Relaxed structures from a DFT study of Ge on Al's site at the Sb core of the 30° Shockley partial in AlSb (F-43m)

They can include metastable forms and reference structures, such as a clean host or a free molecule. Learned potentials proposed many of the starting structures, and made any amorphous part.

The defect in the dipole's cell (Al287GeSb288, charge -1), relaxed in r2SCAN:
576
Lattice="23.3494 -21.4254 1.0394 22.1577 21.4254 -0.9375 0 0 17.4789" pbc="T T T"
Sb 13.614 10.246 -0.415
Al 16.155 11.125 -0.271
Al 31.3 11.17 -0.31
Sb 18.719 6.675 -0.225
Sb 26.311 6.676 -0.179
Al 21.251 7.56 -0.181
Al 28.826 7.569 -0.233
Sb 21.231 10.235 -0.193
Sb 28.797 10.243 -0.23
Al 23.758 11.128 -0.181
Sb 16.188 13.808 -0.238
Al 18.727 14.694 -0.155
Al 26.292 14.704 -0.16
Al 26.382 4.002 -0.123
Sb 23.77 13.804 -0.138
Sb 18.798 17.371 -0.06
Sb 26.336 17.38 -0.073
Al 21.338 18.279 -0.029
Al 16.5 0.464 0.114
Al 29.273 -3.115 0.247
Sb 34.469 -3.909 0.411
Al 14.122 -3.172 0.35
Al 34.448 -6.614 0.514
Al 11.662 -6.742 0.574
Sb 9.139 -7.596 0.677
Sb 11.651 -4.085 0.654
Al 6.694 -3.13 0.812
Al 37.03 -3.066 0.91
Sb 6.826 -0.447 0.96
Al 4.347 0.468 1.058
Sb 44.9 -0.465 1.169
Al 42.402 0.445 1.236
Ge 11.767 0.329 1.259
Sb 4.605 3.14 1.313
Sb 37.196 -0.406 1.37
Al 7.158 4.035 1.384
Sb 7.23 6.71 1.475
Sb 12.255 3.005 1.62
Al 37.577 4.082 1.62
Sb 37.618 6.743 1.663
Al 9.787 7.545 1.663
Al 12.344 11.167 1.745
Sb 35.07 3.261 1.812
Sb 14.851 6.58 1.841
Al 32.585 7.628 1.812
Sb 32.569 10.287 1.845
Al 14.881 3.861 1.908
Sb 30.093 6.684 1.942
Al 17.398 7.51 1.943
Sb 17.409 10.202 1.924
Al 30.156 4.007 2.003
Sb 22.523 6.67 2.01
Al 25.044 7.559 2.006
Sb 25.016 10.233 2
Al 19.946 11.105 1.988
Al 27.535 11.127 1.964
Sb 19.975 13.788 2.031
Sb 27.535 13.799 2.009
Sb 32.744 -0.451 2.117
Sb 20.069 3.105 2.052
Sb 27.651 3.11 2.065
Al 22.589 3.996 2.071
Al 22.506 14.69 2.055
Sb 22.567 17.369 2.149
Al 25.095 18.283 2.132
Sb 25.304 -0.458 2.211
Al 20.237 0.436 2.227
Al 27.813 0.437 2.175
Sb 17.742 -0.461 2.3
Sb 20.399 -18.3 2.399
Al 22.919 -17.394 2.359
Sb 22.991 -14.717 2.441
Al 25.519 -13.823 2.445
Al 22.992 -6.689 2.447
Sb 22.933 -4.016 2.374
Al 17.873 -3.133 2.407
Al 25.452 -3.128 2.375
Al 17.973 -13.807 2.511
Sb 17.979 -11.138 2.541
Sb 25.547 -11.145 2.478
Al 28.079 -10.257 2.519
Al 20.495 -10.25 2.487
Sb 20.474 -7.578 2.471
Sb 28.074 -7.579 2.493
Sb 15.379 -4.035 2.54
Sb 30.568 -4.009 2.473
Al 33.094 -3.075 2.527
Al 15.429 -6.701 2.564
Al 30.607 -6.686 2.57
Al 35.057 0.721 2.619
Sb 33.165 -11.18 2.668
Al 12.937 -10.277 2.682
Sb 12.928 -7.619 2.728
Sb 35.719 -7.559 2.731
Al 7.888 -6.722 2.884
Al 10.418 -3.141 2.865
Al 38.268 -6.705 2.975
Sb 7.915 -4.059 2.966
Sb 38.329 -4.025 3.07
Al 8.154 0.419 3.139
Al 40.892 -3.147 3.172
Sb 3.096 -0.458 3.229
Al 0.601 0.453 3.294
Sb 41.152 -0.477 3.402
Sb 10.598 -0.548 3.484
Al 38.655 0.399 3.508
Sb 8.417 3.081 3.56
Sb 38.799 3.101 3.755
Al 11.014 3.811 3.871
Sb 11.067 6.546 3.853
Al 36.365 7.616 3.868
Sb 13.605 10.219 3.949
Al 33.867 4.183 4.008
Sb 33.826 6.822 4.003
Al 13.588 7.514 3.999
Sb 16.225 3.03 4.138
Sb 18.705 6.649 4.14
Al 28.829 7.566 4.132
Sb 28.795 10.236 4.137
Al 16.143 11.116 4.096
Al 31.306 11.137 4.054
Sb 16.173 13.804 4.133
Sb 31.424 3.11 4.175
Al 18.746 3.971 4.206
Al 26.381 3.997 4.243
Sb 26.315 6.67 4.187
Al 21.236 7.546 4.184
Sb 21.222 10.223 4.174
Al 23.749 11.119 4.187
Sb 23.763 13.795 4.23
Al 18.713 14.689 4.218
Al 26.285 14.694 4.207
Al 31.522 0.413 4.326
Sb 23.87 3.106 4.264
Sb 18.775 17.368 4.321
Sb 26.331 17.371 4.295
Al 21.313 18.277 4.346
Sb 13.912 -0.519 4.377
Sb 21.539 -0.457 4.407
Sb 29.022 -0.458 4.404
Al 24.039 0.435 4.387
Sb 24.16 -18.292 4.538
Al 26.696 -17.387 4.546
Al 16.397 0.348 4.476
Al 19.143 -17.402 4.6
Sb 26.777 -14.709 4.632
Al 21.73 -13.825 4.635
Sb 24.261 -7.58 4.641
Sb 19.155 -4.023 4.591
Sb 26.733 -4.021 4.583
Al 21.661 -3.128 4.551
Al 29.258 -3.121 4.623
Sb 19.212 -14.723 4.678
Al 29.316 -13.819 4.696
Sb 21.75 -11.147 4.669
Sb 29.357 -11.136 4.718
Al 16.722 -10.259 4.739
Al 24.274 -10.256 4.66
Sb 16.703 -7.594 4.731
Al 19.211 -6.693 4.66
Al 26.788 -6.695 4.664
Al 14.139 -3.113 4.749
Sb 14.212 -11.156 4.839
Al 31.9 -10.253 4.829
Sb 31.918 -7.557 4.779
Sb 34.486 -3.907 4.776
Al 11.662 -6.765 4.94
Al 34.453 -6.614 4.88
Sb 9.14 -7.628 5.041
Sb 11.667 -4.118 4.989
Al 6.692 -3.147 5.177
Al 35.115 0.72 5.235
Al 37.069 -3.1 5.258
Sb 6.859 -0.464 5.314
Al 4.372 0.461 5.419
Sb 44.828 -0.464 5.561
Al 42.329 0.445 5.64
Sb 37.429 -0.474 5.719
Sb 4.609 3.133 5.685
Al 7.167 4.01 5.745
Sb 7.235 6.69 5.841
Al 37.602 4.084 5.96
Sb 37.625 6.745 6.034
Al 9.798 7.514 6.008
Sb 12.383 2.97 6.125
Sb 35.112 3.237 6.137
Al 12.342 11.159 6.107
Sb 14.887 6.63 6.21
Al 32.577 7.629 6.218
Sb 32.567 10.283 6.232
Al 14.914 3.936 6.274
Al 30.146 4.009 6.342
Sb 30.086 6.683 6.312
Al 17.423 7.537 6.309
Sb 17.421 10.221 6.29
Al 27.529 11.11 6.332
Sb 20.07 3.105 6.407
Sb 27.642 3.109 6.435
Al 22.589 3.994 6.435
Sb 22.521 6.667 6.374
Al 25.043 7.553 6.37
Sb 25.01 10.225 6.367
Al 19.955 11.113 6.356
Sb 19.979 13.791 6.397
Sb 27.519 13.778 6.377
Al 22.507 14.69 6.422
Sb 32.959 -0.39 6.471
Sb 22.563 17.367 6.512
Al 25.085 18.282 6.494
Sb 17.809 -0.476 6.612
Sb 25.277 -0.461 6.602
Al 12.709 0.31 6.604
Al 20.285 0.438 6.582
Al 27.773 0.436 6.576
Al 22.903 -17.391 6.733
Sb 22.931 -4.018 6.75
Al 25.447 -3.13 6.749
Sb 20.38 -18.3 6.774
Sb 22.983 -14.714 6.813
Al 25.511 -13.815 6.817
Sb 25.545 -11.137 6.848
Sb 20.473 -7.579 6.848
Al 22.99 -6.69 6.822
Sb 30.591 -3.986 6.837
Al 17.899 -3.142 6.782
Al 17.977 -13.806 6.879
Sb 17.979 -11.138 6.917
Al 20.494 -10.25 6.861
Al 28.079 -10.247 6.892
Sb 28.081 -7.567 6.863
Al 15.447 -6.737 6.935
Al 30.618 -6.67 6.936
Sb 15.417 -4.08 6.88
Al 33.124 -3.04 6.883
Sb 33.169 -11.204 7.025
Al 12.946 -10.319 7.046
Sb 12.952 -7.674 7.068
Sb 35.713 -7.564 7.1
Al 7.874 -6.765 7.243
Al 10.4 -3.311 7.214
Sb 7.875 -4.108 7.336
Al 38.26 -6.705 7.354
Sb 38.308 -4.021 7.466
Al 40.869 -3.138 7.555
Sb 3.082 -0.459 7.57
Al 0.599 0.457 7.638
Al 8.01 0.46 7.561
Sb 10.397 -0.676 7.726
Sb 41.059 -0.46 7.823
Sb 8.456 3.099 7.933
Al 38.554 0.474 7.966
Sb 38.78 3.15 8.142
Al 11.062 3.895 8.232
Sb 11.065 6.603 8.236
Al 36.365 7.608 8.248
Sb 13.611 10.238 8.318
Al 33.865 4.059 8.353
Sb 33.851 6.729 8.366
Al 13.601 7.54 8.363
Al 31.297 11.145 8.426
Sb 16.268 3.095 8.498
Sb 31.388 3.136 8.536
Sb 18.725 6.673 8.509
Al 28.824 7.558 8.506
Sb 21.229 10.233 8.545
Sb 28.792 10.229 8.507
Al 16.153 11.122 8.464
Sb 16.184 13.805 8.499
Al 31.606 0.473 8.616
Sb 23.868 3.107 8.634
Al 18.789 3.998 8.573
Al 26.381 3.999 8.615
Sb 26.308 6.671 8.558
Al 21.254 7.558 8.553
Al 23.755 11.122 8.557
Sb 23.76 13.798 8.6
Al 18.724 14.692 8.584
Al 26.28 14.691 8.574
Sb 29.096 -0.447 8.743
Sb 18.791 17.369 8.681
Sb 26.31 17.366 8.66
Al 21.33 18.278 8.715
Sb 14.112 -0.504 8.78
Sb 21.523 -0.457 8.797
Al 16.567 0.435 8.768
Al 24.021 0.436 8.777
Sb 24.16 -18.29 8.903
Al 26.695 -17.383 8.91
Al 21.662 -3.128 8.928
Al 19.14 -17.395 8.98
Sb 26.778 -14.707 8.996
Al 21.727 -13.821 9.008
Sb 21.752 -11.144 9.042
Al 24.275 -10.251 9.032
Sb 24.265 -7.575 9.012
Al 19.208 -6.698 9.039
Al 26.792 -6.685 9.032
Sb 19.157 -4.027 8.975
Sb 26.742 -4.01 8.952
Al 14.158 -3.173 9.046
Al 29.271 -3.113 8.985
Sb 19.209 -14.717 9.054
Al 29.32 -13.827 9.058
Sb 29.357 -11.142 9.083
Al 16.716 -10.27 9.119
Sb 16.7 -7.604 9.119
Sb 31.915 -7.564 9.143
Sb 34.468 -3.91 9.149
Sb 14.199 -11.153 9.234
Al 31.902 -10.263 9.185
Al 34.447 -6.616 9.249
Al 11.695 -6.861 9.276
Sb 11.723 -4.234 9.296
Sb 9.143 -7.627 9.405
Al 6.66 -3.149 9.533
Al 37.03 -3.067 9.648
Sb 6.709 -0.457 9.691
Al 4.258 0.483 9.794
Sb 44.882 -0.466 9.926
Al 42.389 0.444 9.983
Sb 37.198 -0.407 10.11
Sb 4.606 3.144 10.051
Al 7.18 4.008 10.111
Sb 7.235 6.692 10.212
Al 37.577 4.081 10.367
Sb 37.618 6.743 10.418
Al 9.79 7.547 10.385
Sb 12.44 3.076 10.485
Al 12.345 11.17 10.476
Sb 35.07 3.261 10.555
Al 14.969 3.998 10.643
Sb 14.911 6.679 10.576
Al 32.585 7.627 10.555
Sb 32.569 10.288 10.589
Sb 10.439 -0.66 10.691
Al 30.156 4.008 10.745
Sb 22.527 6.673 10.747
Sb 30.092 6.685 10.684
Al 17.447 7.565 10.679
Al 25.048 7.56 10.744
Sb 17.433 10.244 10.663
Sb 25.018 10.234 10.738
Al 19.967 11.129 10.728
Al 27.536 11.123 10.7
Sb 27.532 13.794 10.741
Sb 20.077 3.113 10.785
Sb 27.649 3.111 10.806
Al 22.596 4 10.808
Sb 19.985 13.806 10.772
Al 22.515 14.699 10.797
Sb 32.745 -0.45 10.857
Al 12.831 0.445 10.88
Al 27.813 0.439 10.922
Sb 22.572 17.375 10.892
Al 25.099 18.284 10.873
Sb 17.762 -0.455 11.007
Sb 25.304 -0.455 10.966
Al 20.257 0.445 10.967
Sb 20.391 -18.301 11.14
Al 22.908 -17.39 11.1
Sb 22.937 -4.015 11.124
Al 17.888 -3.128 11.15
Al 25.455 -3.125 11.121
Sb 22.986 -14.715 11.182
Al 25.513 -13.819 11.185
Sb 25.545 -11.142 11.217
Al 20.495 -10.251 11.234
Sb 20.477 -7.579 11.223
Sb 28.073 -7.574 11.23
Al 22.995 -6.688 11.194
Sb 15.392 -4.042 11.248
Sb 30.568 -4.007 11.209
Al 17.973 -13.809 11.258
Sb 17.98 -11.141 11.295
Al 28.076 -10.251 11.255
Al 15.429 -6.712 11.304
Al 30.607 -6.684 11.302
Al 33.095 -3.075 11.265
Sb 33.166 -11.179 11.397
Al 12.937 -10.276 11.442
Al 10.418 -3.251 11.397
Al 35.059 0.721 11.36
Sb 12.924 -7.613 11.492
Sb 35.719 -7.556 11.467
Al 7.886 -6.741 11.604
Al 38.269 -6.703 11.713
Sb 7.903 -4.078 11.672
Al 8.185 0.457 11.747
Sb 38.328 -4.024 11.809
Al 40.892 -3.147 11.915
Sb 3.088 -0.458 11.989
Al 0.593 0.455 12.048
Sb 41.15 -0.478 12.151
Al 38.654 0.396 12.252
Sb 8.503 3.093 12.281
Sb 38.8 3.097 12.499
Al 11.085 3.932 12.599
Sb 11.072 6.634 12.6
Al 36.362 7.63 12.621
Sb 33.827 6.827 12.747
Al 13.61 7.559 12.734
Sb 13.615 10.254 12.689
Al 33.867 4.187 12.75
Al 16.156 11.138 12.836
Al 31.314 11.161 12.795
Sb 16.264 3.119 12.877
Sb 31.425 3.112 12.917
Sb 18.729 6.681 12.881
Sb 26.318 6.678 12.929
Al 21.258 7.564 12.925
Al 28.832 7.578 12.874
Sb 21.238 10.241 12.915
Sb 28.802 10.252 12.877
Al 23.764 11.132 12.928
Sb 16.18 13.822 12.874
Al 26.304 14.708 12.944
Sb 23.869 3.111 13.006
Al 18.795 4.005 12.95
Al 26.382 4.002 12.985
Sb 23.78 13.81 12.97
Al 18.722 14.699 12.96
Sb 26.364 17.387 13.029
Sb 13.963 -0.476 13.135
Sb 29.026 -0.458 13.148
Al 24.025 0.439 13.139
Al 31.525 0.415 13.067
Al 16.459 0.457 13.15
Sb 18.783 17.376 13.064
Al 21.323 18.28 13.09
Sb 21.516 -0.451 13.167
Sb 24.158 -18.29 13.274
Al 19.142 -17.404 13.344
Al 26.693 -17.383 13.279
Sb 19.149 -4.014 13.341
Sb 26.737 -4.02 13.326
Al 21.659 -3.123 13.296
Sb 19.214 -14.725 13.423
Sb 26.776 -14.706 13.368
Al 21.731 -13.826 13.378
Al 29.313 -13.813 13.42
Sb 21.754 -11.149 13.412
Sb 29.356 -11.131 13.449
Al 24.277 -10.255 13.402
Sb 24.265 -7.58 13.384
Al 19.207 -6.687 13.407
Al 26.791 -6.693 13.405
Al 14.112 -3.141 13.414
Al 29.262 -3.121 13.363
Al 16.718 -10.248 13.487
Sb 16.695 -7.579 13.484
Sb 31.917 -7.547 13.511
Sb 34.487 -3.906 13.514
Sb 14.206 -11.135 13.604
Al 31.897 -10.24 13.553
Al 34.455 -6.612 13.618
Al 11.635 -6.651 13.658
Sb 11.594 -3.95 13.69
Sb 9.143 -7.595 13.777
Al 6.733 -3.134 13.904
Al 37.07 -3.101 13.999
Sb 6.993 -0.452 13.998
Al 35.116 0.721 13.975
Al 4.46 0.456 14.125
Sb 44.836 -0.463 14.316
Al 42.334 0.444 14.388
Sb 4.625 3.134 14.404
Al 7.174 4.024 14.444
Sb 37.427 -0.475 14.462
Sb 7.237 6.706 14.56
Al 37.603 4.083 14.701
Al 9.78 7.584 14.735
Sb 37.628 6.744 14.774
Sb 12.415 3.107 14.859
Sb 35.113 3.237 14.877
Al 12.347 11.174 14.851
Al 14.95 4.009 15.018
Sb 14.908 6.687 14.951
Al 32.58 7.646 14.958
Sb 17.434 10.245 15.031
Sb 32.566 10.306 14.974
Al 30.147 4.016 15.082
Sb 22.527 6.674 15.119
Sb 30.089 6.694 15.053
Al 17.446 7.567 15.05
Al 25.049 7.565 15.113
Sb 25.024 10.241 15.109
Al 19.969 11.128 15.096
Al 27.544 11.137 15.074
Sb 19.993 13.805 15.138
Sb 27.547 13.813 15.119
Sb 32.962 -0.391 15.211
Sb 20.071 3.112 15.161
Sb 27.644 3.113 15.175
Al 22.594 3.998 15.182
Al 22.523 14.702 15.162
Al 25.119 18.292 15.233
Sb 25.275 -0.46 15.344
Al 20.22 0.441 15.33
Al 27.773 0.439 15.316
Al 12.742 0.47 15.279
Sb 22.589 17.378 15.251
Sb 17.7 -0.452 15.372
Sb 20.384 -18.301 15.514
Al 22.908 -17.393 15.473
Sb 22.93 -4.017 15.491
Al 17.872 -3.124 15.515
Al 25.448 -3.129 15.49
Sb 22.988 -14.716 15.554
Al 17.979 -13.803 15.62
Al 25.515 -13.816 15.557
Sb 25.55 -11.139 15.588
Al 20.497 -10.249 15.601
Al 28.082 -10.247 15.628
Sb 20.474 -7.577 15.588
Sb 28.085 -7.567 15.601
Al 22.992 -6.689 15.562
Sb 15.368 -4.019 15.61
Sb 30.594 -3.987 15.577
Al 33.126 -3.041 15.624
Sb 17.981 -11.134 15.658
Al 15.42 -6.693 15.669
Al 30.621 -6.67 15.676
Sb 33.162 -11.153 15.76
Al 12.926 -10.239 15.788
Sb 12.903 -7.565 15.815
Sb 35.717 -7.553 15.843
Al 7.903 -6.707 15.987
Al 10.436 -3.123 16.01
Al 38.264 -6.698 16.097
Sb 7.929 -4.035 16.08
Sb 38.312 -4.017 16.207
Al 40.873 -3.136 16.296
Sb 3.161 -0.449 16.296
Al 8.064 0.528 16.292
Sb 10.51 -0.438 16.388
Al 0.654 0.453 16.372
Sb 41.059 -0.459 16.565
Al 38.554 0.474 16.707
Sb 8.421 3.168 16.658
Sb 38.784 3.148 16.879
Al 10.997 4.009 16.919
Sb 11.044 6.688 16.95
Al 36.361 7.622 16.974
Al 33.865 4.063 17.091
Sb 33.852 6.734 17.101
Al 13.599 7.549 17.11
Sb 16.256 3.108 17.241
Sb 31.389 3.138 17.273
Al 18.787 4.001 17.328
Al 31.608 0.475 17.353
Sb 23.868 3.108 17.378
Sb 14.01 -0.496 17.517
Sb 21.495 -0.456 17.527
Sb 29.1 -0.448 17.48
Al 24.002 0.435 17.509
Sb 24.174 -18.292 17.637
Al 26.71 -17.39 17.643
Al 19.145 -17.396 17.719
Sb 26.785 -14.712 17.733
Al 21.732 -13.823 17.747
Sb 19.138 -4.019 17.703
Sb 26.745 -4.013 17.69
Al 21.648 -3.127 17.661
Sb 19.213 -14.718 17.791
Al 29.324 -13.825 17.79
Sb 21.757 -11.146 17.779
Sb 29.359 -11.141 17.821
Al 16.71 -10.252 17.849
Al 24.28 -10.253 17.771
Sb 16.685 -7.582 17.844
Sb 24.269 -7.577 17.75
Al 19.199 -6.691 17.769
Al 26.796 -6.688 17.772
Sb 14.193 -11.134 17.949
Al 31.9 -10.253 17.936
Sb 31.915 -7.557 17.889
